Calculated properties

Task: estimate the CCSD(T) with measured sublimation enthalpies result for the net reaction Rh(CH2CHCH2)3 + 29/3 O2 → Rh + 9 CO2 + 37/6 H2 + 4/3 H2O (solid Rh, all other species gaseous).
Answer: reaction enthalpy at 298 K -42.79 eV

Task: estimate the ωB97M(2) with measured sublimation enthalpies and rev-vdW-DF2's formation energy of the solid result for the reaction Co(Me-amd)2(g) + 2 SiH3CH3(g) → CoSi2(s) + 2 CH3NC(CH3)NCH2(g) + C2H4(g) + 5 H2(g) (Me-amd: N,N'-dimethylacetamidinate) (remark: the same calculation in ωB97M-V missed its lab check).
Answer: reaction enthalpy at 298 K 1.75 eV